First-principles data

KBa3BiO6 [R-3c] / r²SCAN / electron effective mass 0.60 m₀
LiTlTe2 [I-42d, no. 122] / r2SCAN+rVV10 / electron effective mass 0.24 m₀
Y(ClO4)3 [P63/m, no. 176] / r²SCAN / electron effective mass 2.30 m₀
LiRhSnO4 [Imma, no. 74] / r²SCAN / electron effective mass 0.77 m₀
Rb2Na2BaBi2 [R-3m, no. 166] / r2SCAN+rVV10 / electron effective mass 0.11 m₀
C8H5BrO3 [P21/c] / r2SCAN+rVV10 / electron effective mass 9.30 m₀
LaPO4 [Cmcm, no. 63] / r²SCAN / electron effective mass 25.00 m₀
RbCeON [R3m] / r²SCAN / electron effective mass 14.00 m₀
K2CrCl4 [P4/mmm, no. 123] / r2SCAN+U+rVV10 / electron effective mass 9.30 m₀
YNpGe2O8 [I-4m2, no. 119] / r²SCAN / electron effective mass 3.40 m₀
C23H15NO [P-1, no. 2] / r2SCAN+rVV10 / electron effective mass 3.00 m₀
Ta2VO6 [P42/mnm, no. 136] / r2SCAN+U / electron effective mass 2.20 m₀
C3H6Cl4N3O2P3 [Cmc21, no. 36] / r2SCAN+rVV10 / electron effective mass 2.10 m₀
MgScMoO4 [Imma, no. 74] / r2SCAN+U / electron effective mass 2.50 m₀
NaSmS2 [R-3m] / r²SCAN / electron effective mass 0.55 m₀
CeAsO4 [I41/amd, no. 141] / r2SCAN+U / electron effective mass 9.90 m₀
C30H48O2 [P-1, no. 2] / r2SCAN+rVV10 / electron effective mass 13.00 m₀
BaWO4 [P21/m, no. 11] / r²SCAN / electron effective mass 1.10 m₀
Lu4O4Se3 [Amm2, no. 38] / r²SCAN / electron effective mass 0.20 m₀
LiTlTmCl5 [C2/c] / r2SCAN+rVV10 / electron effective mass 1.30 m₀
Sr2Mn(PO4)(P2O7) [P21/c, no. 14] / r2SCAN+U / electron effective mass 2.90 m₀
K3MoO(SH)S3 [Pmn21, no. 31] / r2SCAN+rVV10 / electron effective mass 2.80 m₀
YCrSeO6 [P-31c] / r2SCAN+U / electron effective mass 1.80 m₀
Tl3PS4 [Pnma, no. 62] / r2SCAN+rVV10 / electron effective mass 1.40 m₀